DFT results

Cu (No. 225), random substitution of copper by silver, concentration of 5.8 per 100 host sites
functional: PBEsol
smallest nearest-neighbour separation between silver atoms: 2.63 angstrom
minimum interatomic distance r_min for Ag-Cu pairs: 2.52 angstrom
smallest nearest-neighbour separation between copper atoms: 2.43 angstrom